Computed values

Formula  Symmetry  System  Functional  Atomic volume [Å3/atom]
Ga2Au2YSr  P-3m1, no. 164  -  BEEF-vdW  24
AlInCu2S3Se  P1, no. 1  -  HSE06  21
AlFe2Si  P4/mmm, no. 123  biaxially strained by -2.4% in the (100) plane  MACE-MPA-0 (machine-learned potential)  11
Rb2I2BrCl  P-1, no. 2  periodic 2/2 multilayer  PBEsol  42